Computed values

TlInVBr6 (P-31c) | r²SCAN+U+rVV10 | conduction-band density-of-states effective mass: 1.5 m0 | 300 K effective density of conduction-band states NC: 4.7e+19 cm⁻³ | energy of the next same-spin conduction band above the lowest conduction band: 0.00 eV | mh*: 16 m0 | valence-band density-of-states effective mass: 11 m0 | effective density of states at the valence band edge at 300 K: 9.2e+20 cm⁻³
Cs2RbPaS4 (P2/m) | r²SCAN+rVV10 | conduction-band density-of-states effective mass: 13 m0 | 300 K effective density of conduction-band states NC: 1.1e+21 cm⁻³ | energy difference between the first and second conduction bands: 0.00 eV | mh*: 1.3 m0 | valence-band density-of-states effective mass: 1.5 m0 | effective density of states at the valence band edge at 300 K: 4.4e+19 cm⁻³
Sr2SiSe4 (No. 62) | r²SCAN+rVV10 | conduction-band density-of-states effective mass: 1.8 m0 | 300 K effective density of conduction-band states NC: 6.3e+19 cm⁻³ | energy difference between the first and second conduction bands: 0.00 eV | mh*: 1.5 m0 | valence-band density-of-states effective mass: 2.5 m0 | effective density of states at the valence band edge at 300 K: 9.8e+19 cm⁻³
Rb2PbRhCl8 (No. 2) | r²SCAN+rVV10 | conduction-band density-of-states effective mass: 6.0 m0 | 300 K effective density of conduction-band states NC: 3.7e+20 cm⁻³ | energy of the next same-spin conduction band above the lowest conduction band: 1.27 eV | mh*: 2.8 m0 | valence-band density-of-states effective mass: 3.8 m0 | effective density of states at the valence band edge at 300 K: 1.8e+20 cm⁻³
LiGeNbO5 (No. 62) | r²SCAN | conduction-band density-of-states effective mass: 6.9 m0 | 300 K effective density of conduction-band states NC: 4.6e+20 cm⁻³ | energy difference between the first and second conduction bands: 0.00 eV | mh*: 3.1 m0 | valence-band density-of-states effective mass: 4.8 m0 | effective density of states at the valence band edge at 300 K: 2.6e+20 cm⁻³
Y5Co2O12 (No. 1) | r²SCAN+U | conduction-band density-of-states effective mass: 16 m0 | 300 K effective density of conduction-band states NC: 1.6e+21 cm⁻³ | energy of the next same-spin conduction band above the lowest conduction band: 0.27 eV | mh*: 5.4 m0 | valence-band density-of-states effective mass: 6.5 m0 | effective density of states at the valence band edge at 300 K: 4.2e+20 cm⁻³
LiPaSeS2 (No. 11) | r²SCAN | conduction-band density-of-states effective mass: 11 m0 | 300 K effective density of conduction-band states NC: 9.1e+20 cm⁻³ | energy difference between the first and second conduction bands: 0.00 eV | mh*: 0.45 m0 | valence-band density-of-states effective mass: 0.58 m0 | effective density of states at the valence band edge at 300 K: 1.1e+19 cm⁻³
YAgW2O8 (C2/m) | r²SCAN | conduction-band density-of-states effective mass: 5.6 m0 | 300 K effective density of conduction-band states NC: 3.3e+20 cm⁻³ | energy difference between the first and second conduction bands: 0.11 eV | mh*: 3.2 m0 | valence-band density-of-states effective mass: 6.0 m0 | effective density of states at the valence band edge at 300 K: 3.6e+20 cm⁻³
C4H12Cl2CuN20 (No. 104) | r²SCAN+rVV10 | conduction-band density-of-states effective mass: 14 m0 | 300 K effective density of conduction-band states NC: 1.3e+21 cm⁻³ | energy of the next same-spin conduction band above the lowest conduction band: 0.00 eV | E_CBM(opposite spin) − E_CBM: 2.03 eV | mh*: 1.5 m0 | valence-band density-of-states effective mass: 5.9 m0
Rb6HBr3F2 (No. 12) | r²SCAN+rVV10 | conduction-band density-of-states effective mass: 0.94 m0 | 300 K effective density of conduction-band states NC: 2.3e+19 cm⁻³ | energy difference between the first and second conduction bands: 1.07 eV | mh*: 9.5 m0 | valence-band density-of-states effective mass: 7.6 m0 | effective density of states at the valence band edge at 300 K: 5.3e+20 cm⁻³
AgTaO3 (No. 161) | r²SCAN | conduction-band density-of-states effective mass: 1.8 m0 | 300 K effective density of conduction-band states NC: 6.2e+19 cm⁻³ | energy difference between the first and second conduction bands: 1.10 eV | mh*: 2.7 m0 | valence-band density-of-states effective mass: 8.1 m0 | effective density of states at the valence band edge at 300 K: 5.7e+20 cm⁻³
BiGaO2S (No. 99) | r²SCAN | conduction-band density-of-states effective mass: 0.32 m0 | 300 K effective density of conduction-band states NC: 4.6e+18 cm⁻³ | energy difference between the first and second conduction bands: 1.58 eV | mh*: 0.90 m0 | valence-band density-of-states effective mass: 1.7 m0 | effective density of states at the valence band edge at 300 K: 5.7e+19 cm⁻³
Ba2AuP (Fm-3m) | r²SCAN+rVV10 | conduction-band density-of-states effective mass: 0.84 m0 | 300 K effective density of conduction-band states NC: 1.9e+19 cm⁻³ | energy difference between the first and second conduction bands: 0.81 eV | mh*: 0.37 m0 | valence-band density-of-states effective mass: 1.8 m0 | effective density of states at the valence band edge at 300 K: 5.9e+19 cm⁻³
C16H14BrNO2 (No. 4) | r²SCAN+rVV10 | conduction-band density-of-states effective mass: 4.7 m0 | 300 K effective density of conduction-band states NC: 2.6e+20 cm⁻³ | energy difference between the first and second conduction bands: 0.26 eV | mh*: 42 m0 | valence-band density-of-states effective mass: 16 m0 | effective density of states at the valence band edge at 300 K: 1.7e+21 cm⁻³
C12H11N3OS (No. 2) | r²SCAN+rVV10 | conduction-band density-of-states effective mass: 2.7 m0 | 300 K effective density of conduction-band states NC: 1.1e+20 cm⁻³ | energy difference between the first and second conduction bands: 0.10 eV | mh*: 6.0 m0 | valence-band density-of-states effective mass: 4.5 m0 | effective density of states at the valence band edge at 300 K: 2.4e+20 cm⁻³
Sr4V2O9 (P-3c1) | r²SCAN | conduction-band density-of-states effective mass: 19 m0 | 300 K effective density of conduction-band states NC: 2.1e+21 cm⁻³ | energy difference between the first and second conduction bands: 0.00 eV | mh*: 26 m0 | valence-band density-of-states effective mass: 19 m0 | effective density of states at the valence band edge at 300 K: 2.1e+21 cm⁻³
LiNd6O4(BO3)3F2 (C2/c) | r²SCAN | conduction-band density-of-states effective mass: 2.3 m0 | 300 K effective density of conduction-band states NC: 8.6e+19 cm⁻³ | energy difference between the first and second conduction bands: 0.00 eV | mh*: 14 m0 | valence-band density-of-states effective mass: 14 m0 | effective density of states at the valence band edge at 300 K: 1.3e+21 cm⁻³
KLi2ScCl6 (No. 146) | r²SCAN | conduction-band density-of-states effective mass: 28 m0 | 300 K effective density of conduction-band states NC: 3.7e+21 cm⁻³ | energy difference between the first and second conduction bands: 0.01 eV | mh*: 9.7 m0 | valence-band density-of-states effective mass: 21 m0 | effective density of states at the valence band edge at 300 K: 2.3e+21 cm⁻³
TlPdIO6 (No. 149) | r²SCAN | conduction-band density-of-states effective mass: 2.2 m0 | 300 K effective density of conduction-band states NC: 8.4e+19 cm⁻³ | energy difference between the first and second conduction bands: 0.58 eV | mh*: 0.76 m0 | valence-band density-of-states effective mass: 0.86 m0 | effective density of states at the valence band edge at 300 K: 2e+19 cm⁻³
Na2LiCuTe2 (No. 72) | r²SCAN | conduction-band density-of-states effective mass: 0.20 m0 | 300 K effective density of conduction-band states NC: 2.2e+18 cm⁻³ | energy difference between the first and second conduction bands: 0.43 eV | mh*: 0.86 m0 | valence-band density-of-states effective mass: 1.1 m0 | effective density of states at the valence band edge at 300 K: 2.8e+19 cm⁻³
KAl(CO3)2 (No. 148) | r²SCAN | conduction-band density-of-states effective mass: 1.3 m0 | 300 K effective density of conduction-band states NC: 3.9e+19 cm⁻³ | energy difference between the first and second conduction bands: 0.50 eV | mh*: 8.6 m0 | valence-band density-of-states effective mass: 19 m0 | effective density of states at the valence band edge at 300 K: 2.1e+21 cm⁻³
A-type Pr2O3 (P-3m1) | r²SCAN | conduction-band density-of-states effective mass: 1.3 m0 | 300 K effective density of conduction-band states NC: 3.6e+19 cm⁻³ | energy difference between the first and second conduction bands: 1.46 eV | mh*: 2.1 m0 | valence-band density-of-states effective mass: 2.8 m0 | effective density of states at the valence band edge at 300 K: 1.2e+20 cm⁻³
Rb2Ni3Te4 (No. 69) | r²SCAN+rVV10 | conduction-band density-of-states effective mass: 1.2 m0 | 300 K effective density of conduction-band states NC: 3.2e+19 cm⁻³ | energy difference between the first and second conduction bands: 0.64 eV | mh*: 0.80 m0 | valence-band density-of-states effective mass: 1.8 m0 | effective density of states at the valence band edge at 300 K: 6e+19 cm⁻³
Mg3Fe3(PO4)4 (P1) | r²SCAN+U | conduction-band density-of-states effective mass: 6.4 m0 | 300 K effective density of conduction-band states NC: 4e+20 cm⁻³ | energy of the next same-spin conduction band above the lowest conduction band: 0.01 eV | E_CBM(opposite spin) − E_CBM: 0.01 eV | valence-band density-of-states effective mass: 18 m0 | effective density of states at the valence band edge at 300 K: 1.9e+21 cm⁻³